DFT results

Calculations on tetragonal barium iron tantalate (Ba2FeTaO6) [P4/mmm, #123] (uniaxial strain ∥ [100]: +2.4%) with MACE-MPA-0 (machine-learned potential) (remark: not the ground state) yield an energy relative to the unstrained structure of 4.867 meV/atom and a uniaxial tensile stress (negative in compression) of 4.520 GPa.